Calculated properties

* orthorhombic intermetallic AgMg4Zn (Cmmm): DFT-r2SCAN (remark: doubtful: the cell and its end members may not have kept one structure) E_mix (ref. AgZn5 and AgMg5, both P-62m) -30.87 meV atom⁻¹